the reaction RhCl3* → RhCl2* + Cl* on Rh(111)
functional: rev-vdW-DF2
remark: this method missed its lab check; it probably has a faster way to split; the saddle is mainly another motion than the bond's breaking
barrier height from the adsorbed reactant to the transition state: 0.36 eV
ETS relative to the gas-phase reactant: -4.56 eV

CHCHCHCC* → CCHCHCC* + H* on Ru(10-11)
functional: r2SCAN+rVV10//rev-vdW-DF2
remark: the same calculation in rev-vdW-DF2 missed its lab check
barrier height from the adsorbed reactant to the transition state: 0.38 eV

the reaction SiF4* → SiF3* + F* on Si-terminated C54-TiSi2(111)
functional: rev-vdW-DF2
remark: this method missed its lab check; DFT didn't follow the whole path
barrier height from the adsorbed reactant to the transition state: 0.78 eV
ETS relative to the gas-phase reactant: 0.59 eV

reaction cyclo[CH2CHCHCHCHCH]* → C6H6* + H* on Al-terminated Al3Ti(110)
functional: rev-vdW-DF2
remark: this method missed its lab check
barrier height from the adsorbed reactant to the transition state: 0.74 eV